DFT results

| Formula | Symmetry | Method | Enthalpy of formation [eV per atom] |
|---|---|---|---|
| RbB$_4$N$_4$ | P$\bar{6}$m2 | DFT-r2SCAN | -1.20 |
| HfTiN2 | Fd-3m | DFT-r2SCAN | -1.89 |
| Cu6Zn6Al | Fmm2 | DFT-r2SCAN | -0.13 |
| Bi8Zr3Ti5O28 | P1 | r2SCANh | -2.49 |
| CdSr$_4$Si$_7$ | C2 | DFT-r2SCAN | -0.40 |
| LiBC | R3m | DFT-r2SCAN | -0.40 |
| BeGeB2P4 | I-4 | DFT-r2SCAN | -0.33 |
| Ir$_4$CaB$_4$ | P4$_2$/n | DFT-PBEsol | -0.49 |